Computed values

HfNb3O8 (space group R-3m)
functional: r²SCAN
density of electronic states g(E) within roughly 0.4 eV on either side of the Fermi level: 0.791 states/eV per atom

Pb5Ge4Si7 (space group Pm), +5.4% shear strain between [010] and [001]
functional: r²SCAN
density of electronic states g(E) within roughly 0.4 eV on either side of the Fermi level: 0.205 states/eV per atom
E(ε) − E(0): 4.070 meV/atom
shear stress: 0.912 GPa

ordered Ag<sub>2</sub>Al<sub>0.5</sub>Ga<sub>0.5</sub> (space group Pmc2<sub>1</sub>)
functional: GGA-PBEsol
density of electronic states g(E) within roughly 0.4 eV on either side of the Fermi level: 0.227 states/eV per atom
maximum zone-centre phonon frequency ω<sub>max</sub> of the modelled cell: 278.3 cm^-1

Al<sub>6</sub>AsS<sub>4</sub> (space group Cmcm)
functional: r²SCAN
density of electronic states g(E) within roughly 0.4 eV on either side of the Fermi level: 0.207 states/eV per atom

anticotunnite Mg<sub>2</sub>Si, at 12 GPa
functional: SOGGA
density of electronic states g(E) within roughly 0.4 eV on either side of the Fermi level: 0.222 states/eV per atom

LaMnAl<sub>6</sub> (space group P4/mmm), spins ferromagnetic
functional: HSE
density of electronic states g(E) within roughly 0.4 eV on either side of the Fermi level: 0.272 states/eV per atom
electron spin polarization in an energy window around E<sub>F</sub>: -30.91 %
largest single-site spin moment (m<sub>max</sub>): 3.485 μ_B

FeIr<sub>3</sub> (space group Pm-3m)
functional: r²SCAN
density of electronic states g(E) within roughly 0.4 eV on either side of the Fermi level: 0.903 states/eV per atom
largest single-site spin moment (m<sub>max</sub>): 3.092 μ_B

Ti<sub>8</sub>Fe<sub>6</sub>IrPt (space group I4/mmm), -3% biaxial strain in the (110) plane
functional: v2-sregTM
density of electronic states g(E) within roughly 0.4 eV on either side of the Fermi level: 0.829 states/eV per atom

Sc<sub>2</sub>Co<sub>3</sub>Si (space group P6<sub>3</sub>/mmc)
functional: HSE
density of electronic states g(E) within roughly 0.4 eV on either side of the Fermi level: 0.402 states/eV per atom

CoPt<sub>4</sub> (space group I4/mmm), spins alternating (110) planes
functional: GGA-PBEsol
density of electronic states g(E) within roughly 0.4 eV on either side of the Fermi level: 1.591 states/eV per atom
largest single-site spin moment (m<sub>max</sub>): 1.516 μ_B
energy relative to the ferromagnetically initialized state: 221.4 meV per Co atom

Fe2RuNi2Cu (space group C2), spins up-up-down
functional: LDA (VWN)
density of electronic states g(E) within roughly 0.4 eV on either side of the Fermi level: 1.217 states/eV per atom
electron spin polarization in an energy window around E<sub>F</sub>: -1.43 %
largest single-site spin moment (m<sub>max</sub>): 2.139 μ_B
energy difference E − E(ferromagnetic start): 46.21 meV per Fe atom

Ge<sub>3</sub>Sc<sub>2</sub>Se<sub>3</sub>Te<sub>3</sub> (space group R3m), +3.6% biaxial strain in the (0001) plane
functional: DFT-LDA
density of electronic states g(E) within roughly 0.4 eV on either side of the Fermi level: 0.296 states/eV per atom

MgCu<sub>5</sub>S<sub>5</sub>Se (space group P3m1), -1.5% biaxial strain in the (0001) plane
functional: GGA-PBEsol
density of electronic states g(E) within roughly 0.4 eV on either side of the Fermi level: 0.647 states/eV per atom
E(ε) − E(0): 2.832 meV/atom
avg. in-plane stress (+ = tension): -1.665 GPa

CuCo<sub>2</sub>Al<sub>3</sub> (space group I4/mmm), +4.5% shear strain between [100] and [001]
functional: DFT-LDA
density of electronic states g(E) within roughly 0.4 eV on either side of the Fermi level: 0.512 states/eV per atom

Sr<sub>7</sub>In<sub>3</sub>O<sub>2</sub> (space group Cmmm), -1% uniaxial strain along [100]
functional: GGA-PBEsol
density of electronic states g(E) within roughly 0.4 eV on either side of the Fermi level: 0.467 states/eV per atom
E(ε) − E(0): 0.501 meV/atom
uniaxial stress (+ tensile, − compressive): -0.536 GPa

GeSn<sub>11</sub> (space group P31m)
functional: r²SCAN
density of electronic states g(E) within roughly 0.4 eV on either side of the Fermi level: 0.058 states/eV per atom